EV93 gives BiSbF6 [#38] a CBM effective mass of 1.07 m_0.
DFT (PBEsol) predicts that RbKS (rubidium potassium sulfide) [#216] has a CBM effective mass of 0.34 m_0.
MGGAC predicts that Zn2SnSiO6 [#146] has a CBM effective mass of 0.28 m_0.
vdW-DF3-opt2 predicts that RbCaCO3F [P-6m2] has a CBM effective mass of 0.56 m_0.
DFT-LDA predicts that GaClBrI [#11] has a CBM effective mass of 0.42 m_0.
r²SCAN+D4 gives Sr2AuO2Br [#166] a CBM effective mass of 0.62 m_0.
DFT (PBEsol) gives CaBeZn2S4 (calcium beryllium zinc sulfide) [#156] a CBM effective mass of 0.27 m_0.
HSE06 hybrid DFT gives CsScCdF6 [P312] a CBM effective mass of 0.66 m_0.